Computed values

* Cl2 adsorbed on bare GaAs(110), coverage 0.74 per nm², reacted: split into Cl (on As) and Cl (on Ga), 1 Cl-Cl bond opened: rev-vdW-DF2//r2SCAN+rVV10 (remark: the same calculation in r2SCAN+rVV10 missed its lab check; other products may be lower) ΔE$_{ads}$, reactive, from the gas phase (exothermic < 0) -3.11 eV
* O3 adsorbed on bare monoclinic ZrO2(001), coverage 0.93 per nm², reacted: split into O2 (on Zr) and O (on O and Zr), 1 O-O bond opened: RPBE-D3//r2SCAN+rVV10 (remark: the surface is metastable, as it has a lower form; other products may be lower) ΔE$_{ads}$, reactive, from the gas phase (exothermic < 0) -1.18 eV
* InMe3 adsorbed on bare amorphous HfO2, coverage 0.84 per nm², reacted: split into InC2H6 (on O) and CH3 (on Hf), 1 In-C bond opened: ωB97M-V//r2SCAN+rVV10 (remark: not checked against measurements; one small patch, and a learned potential made the glass; other products may be lower) ΔE$_{ads}$, reactive, from the gas phase (exothermic < 0) -2.21 eV
* WF$_{6}$/Re(0001), clean surface, coverage 0.95 per nm², reacted: split into WF5 (on Re) and F (on Re), 1 W-F bond opened: r2SCAN+rVV10 (remark: this method missed its lab check; other products may be lower) ΔE$_{ads}$, reactive, from the gas phase (exothermic < 0) -1.80 eV
* ClF$_{3}$ adsorbed on bare wurtzite-phase ZnO(10-10), coverage 0.75 per nm², reacted: split into F2Cl (on O and Zn) and F (on Zn), 1 Cl-F bond opened: ωB97M-V//r2SCAN+rVV10 (remark: not checked against measurements; other products may be lower) ΔE$_{ads}$, reactive, from the gas phase (exothermic < 0) -3.08 eV
* XeF$_{2}$/Pd(111), clean surface, coverage 0.95 per nm², reacted: split into Xe (on Pd) and 2 × F (on Pd), 2 Xe-F bonds opened: r2SCAN+rVV10 (remark: this method missed its lab check; other products may be lower) ΔE$_{ads}$, reactive, from the gas phase (exothermic < 0) -3.87 eV
* Sn(NMe2)4 adsorbed on Ge(100)-(2×1), with one H on each dimer atom, coverage 0.78 per nm², reacted: SnC8H25N4 (with H from the surface, on Ge): RPBE-D3//r2SCAN+rVV10 (remark: not checked against measurements; other products may be lower) ΔE$_{ads}$, reactive, from the gas phase (exothermic < 0) -1.46 eV
* H$_{2}$O$_{2}$ on Si(111) terminated by one Cl atom per surface Si atom, coverage 0.87 per nm², reacted: split into OH2 (unbound) and O (on Si), 1 O-O and 1 O-H bonds opened and 1 O-H bond formed: rev-vdW-DF2//r2SCAN+rVV10 (remark: not checked against measurements; other products may be lower) ΔE$_{ads}$, reactive, from the gas phase (exothermic < 0) -4.07 eV